DFT results

Formula; System; Theory; Remark; ε(+4/+3) − E_VBM of bixbyite In2O3 [eV]
N-for-O substitution with H introduced near the bixbyite In2O3(001)/amorphous Al2O3 heterointerface; distance to interface 1: 7.2 Å, bixbyite In2O3 side; hybrid DFT (HSE06); "one site in one model; a metastable level; the passivant doesn't stay bonded at the defect; an unsure charge correction; this method missed its lab check"; 1.33